Calculated properties

zero-bias junction of FE Hf0.5Zr0.5O2(001) (Pca2_1) with Ti-terminated TiN(111) on both sides, 8 cation planes thick, ordered alloy, rock-salt TiN strained to fit the film, abrupt single-domain model, polarization counted from cubic fluorite, with 1/6 O removed for each outermost cation at its top interface, polarized toward the top interface by r²SCAN+rVV10 (remark: not checked against measurements) => out-of-plane strain in the film's middle (relative to the bulk at the same in-plane lattice) 0.2 %, mean out-of-plane polar cation-anion offset in the bulk 0.29 Å